DFT results

## ferroelectric o-phase (Pca21) Hf0.5Zr0.5O2 (001) layer between two grounded N-terminated TiN (111) contacts, 8 cation planes thick, ordered alloy, rock-salt TiN strained to fit the film, abrupt single-domain model, polarization counted from cubic fluorite, with 1 O removed for each outermost cation at its top interface, polarized toward the top interface
LDA on r2SCAN+rVV10 geometries results
remark: not checked against measurements; an electrode reconstructed; an electrode reconstructed in the reference capacitor; includes any change in the interface's reconstruction
energy relative to the stoichiometric interface (O2 reference at 0 K, uncorrected): 2.82 eV per O removed

## amorphous In-Ga-Zn-O (In:Ga:Zn = 2:1:1), Zn atom (bonded to 4 O at 1.91 to 2.04 Å), defect-free, quenched sample 8
r²SCAN results
remark: such values missed their lab check; a learned potential made the glass
zinc-67 quadrupolar coupling C_Q: 13.7 MHz
electric-field-gradient (EFG) asymmetry η: 0.30

## B in a subsurface interstitial site below the Al-terminated (110) face of TiAl in the γ phase, indices of the four-atom cell, 1.5 B atoms/nm², most stable site 2.15 to 5 Å deep
r2SCAN+rVV10 on rescaled rev-vdW-DF2 geometries results
remark: the same calculation in rev-vdW-DF2 missed its lab check on pure metals; the slab may have a lower magnetic state
E_abs(B) vs. BH3(g) − 3/2 H2(g) (exothermic if < 0): -0.77 eV
energy referenced to boron adsorbed on the surface: -0.44 eV

## adsorbate-free GaSb(110), reaction As(CH3)3(g) → As(CH3)2* + CH3* (dissociative adsorption; As(CH3)2 goes to the Sb atom and CH3 to the Ga atom) at two bonded surface atoms (bare Ga and bare Sb), 1.58 nm² cell
HSE06-D3(BJ)//r2SCAN+rVV10 results
remark: not checked against measurements
ΔE_ads before reaction (negative if bound): -1.38 eV
reaction energy ΔE, separated reactants → product, at the most favorable site found: -1.32 eV